| Crystal | Space group | Case | Theory | Average DOS within approximately ±0.2 eV of the Fermi level [states/eV per atom] | Energy relative to the unstrained structure [meV/atom] | Shear stress τ [GPa] |
|---|---|---|---|---|---|---|
| La3YBi4 | Cmmm, no. 65 | +6.75% shear deformation between [100] and [001] | DFT (PBEsol) | 0.154 | 29.67 | 4.173 |